Simulation summary

amorphous InGaZnO4 (cooled at 3 K/ps), In atom (bonded to 6 O at 2.05 to 2.43 Å) (the higher in coupling of 2 such), defect-free, quenched sample 4 by r2SCAN with semicore states (remark: such values missed their lab check, which had only other elements; a learned potential made the glass) → quadrupole coupling constant C_Q of ¹¹⁵In 325 MHz